At the r²SCAN level, BaMg$_2$Zn$_6$ in Immm shows a formation energy from the elements of -0.13 eV per atom.
At the r²SCAN level, Co$_4$Ga$_9$Sc$_{11}$ in Cmmm shows a formation energy from the elements of -0.58 eV per atom.
At the r²SCAN level, Ca$_6$InMg$_3$ in P2$_1$/m shows a formation energy from the elements of -0.16 eV per atom.
At the r²SCAN+rVV10 level, As$_4$CaSr$_5$ in Immm shows a formation energy from the elements of -1.26 eV per atom.
At the r²SCAN level, As$_4$Au$_3$MgSr$_2$ in P$\bar{4}$m2 shows a formation energy from the elements of -0.68 eV per atom.
According to r²SCAN, ZrAl2Si in I-4m2 has a formation energy from the elements of -0.46 eV per atom.
According to r²SCAN+rVV10, AsLa$_3$N in C2/m has a formation energy from the elements of -1.28 eV per atom.
At the r²SCAN level, As$_4$Cu$_2$Hf$_3$Pd$_2$ in Pm shows a formation energy from the elements of -0.68 eV per atom.